DFT results

Calculations on an H atom (of a hydroxyl; nearest O at 0.974 and 2.06 Å; its O has Zn at 1.95 Å (which has 3 O), In at 2.13 Å (4 O)) at an O vacancy holding two H (charge +2; as one H on metal and a hydroxyl; the missing O was bonded to 2 In and 1 Ga; nearest metals Ga at 1.7 Å, In at 2.0 Å, In at 2.3 Å, In at 3.6 Å and Zn at 4.6 Å) in a-InGaZnO4 at a low density of 4.75 g/cm³ with r2SCAN (remark: such values missed their lab check, which had only other elements; a learned potential made the glass) yield a quadrupole coupling C_Q of ²H of 0.270 MHz and a field-gradient asymmetry η of 0.07.

With HSE06 on r2SCAN geometries, we obtain for an H atom (of a hydroxyl; nearest O at 0.979 and 1.99 Å; its O has Zn at 2.05 Å (which has 4 O), In at 2.23 Å (6 O), In at 2.25 Å (6 O)) at interstitial H (charge -1; as a hydroxyl; nearest metals In at 2.6 Å, Zn at 2.6 Å, In at 2.6 Å, In at 2.6 Å and Zn at 2.7 Å) in amorphous multicomponent oxide with In, Ga and Zn cations in a mole ratio of 2:1:1 (remark: such values missed their lab check, which had only other elements; a learned potential made the glass; it may ionize in a larger cell; metals trap two of the electrons, and in HSE06 such forms are almost never as stable as charge +1) a quadrupole coupling C_Q of ²H of 0.251 MHz and a field-gradient asymmetry η of 0.04.

With LAK on r2SCAN geometries, we obtain for an H atom (neighbours In at 1.73 Å (which has 4 O); nearest O at 2.56 and 2.73 Å) at interstitial H (charge -1; as H on metal; nearest metals In at 1.7 Å, Zn at 2.8 Å, In at 3.1 Å, Ga at 3.2 Å and Ga at 3.2 Å) in amorphous multicomponent oxide with In, Ga and Zn cations in a mole ratio of 3:2:1 (remark: such values missed their lab check, which had only other elements; a learned potential made the glass; usually not the lowest form at this charge) a quadrupole coupling C_Q of ²H of 0.063 MHz and a field-gradient asymmetry η of 0.02.

Calculations on an H atom (neighbours Ga at 1.72 Å (which has 4 O), Ga at 1.78 Å (4 O); nearest O at 2.48 and 2.53 Å) at an O vacancy holding one H (charge -1; as H on metal; the missing O was bonded to 3 Ga; nearest metals Ga at 1.8 Å, Ga at 1.9 Å, Ga at 2.4 Å, Ga at 3.3 Å and Ga at 3.6 Å) in amorphous Ga2O3 with HSE06 on r2SCAN geometries (remark: such values missed their lab check, which had only other elements; a learned potential made the glass; metals trap two of the electrons, and in HSE06 such forms are almost never as stable as charge +1) yield a quadrupole coupling C_Q of ²H of 0.083 MHz and a field-gradient asymmetry η of 0.02.

Calculations on an H atom (of a hydroxyl; nearest O at 0.984 and 1.81 Å; its O has In at 2.12 Å (which has 5 O), In at 2.21 Å (6 O), Zn at 2.36 Å (5 O)) at interstitial H (charge +1; as a hydroxyl; nearest metals Ga at 2.5 Å, In at 2.5 Å, In at 2.5 Å, Zn at 2.7 Å and In at 3.3 Å) in amorphous multicomponent oxide with In, Ga and Zn cations in a mole ratio of 4:1:1 with HSE06 on r2SCAN geometries (remark: such values missed their lab check, which had only other elements; a learned potential made the glass) yield a quadrupole coupling C_Q of ²H of 0.239 MHz and a field-gradient asymmetry η of 0.06.

Calculations on an H atom (neighbours Zn at 1.66 Å (which has 3 O), In at 2.07 Å (4 O); nearest O at 2.76 and 2.86 Å) at an O vacancy holding one H (charge +1; as H on metal; the missing O was bonded to 1 In, 1 Ga and 1 Zn; nearest metals Zn at 1.8 Å, In at 2.2 Å, Ga at 2.7 Å, Zn at 3.3 Å and Zn at 3.7 Å) in amorphous multicomponent oxide with In, Ga and Zn cations in a mole ratio of 1:3:2 with HSE06 on r2SCAN geometries (remark: such values missed their lab check, which had only other elements; a learned potential made the glass) yield a quadrupole coupling C_Q of ²H of 0.057 MHz and a field-gradient asymmetry η of 0.27.

With LAK on r2SCAN geometries, we obtain for an H atom (of a hydroxyl; nearest O at 0.980 and 1.89 Å; its O has In at 2.26 Å (which has 6 O), In at 2.28 Å (5 O), In at 2.33 Å (6 O)) at interstitial H (charge +1; as a hydroxyl; nearest metals In at 2.7 Å, In at 2.7 Å, Ga at 2.8 Å, In at 2.8 Å and In at 2.9 Å) in amorphous InGaO_x (In/Ga = 1/1) (remark: such values missed their lab check, which had only other elements; a learned potential made the glass; includes a lasting rearrangement of the glass) a quadrupole coupling C_Q of ²H of 0.250 MHz and a field-gradient asymmetry η of 0.04.

Calculations on an H atom (neighbours In at 1.78 Å (which has 6 O), In at 2.06 Å (5 O); nearest O at 2.39 and 2.47 Å) at interstitial H (charge -1; as H on metal; nearest metals In at 1.8 Å, In at 2.1 Å, Zn at 2.3 Å, In at 3.2 Å and In at 3.3 Å) in amorphous multicomponent oxide with In, Ga and Zn cations in a mole ratio of 5:1:3 with HSE06 on r2SCAN geometries (remark: such values missed their lab check, which had only other elements; a learned potential made the glass; usually not the lowest form at this charge; includes a lasting rearrangement of the glass) yield a quadrupole coupling C_Q of ²H of 0.072 MHz and a field-gradient asymmetry η of 0.19.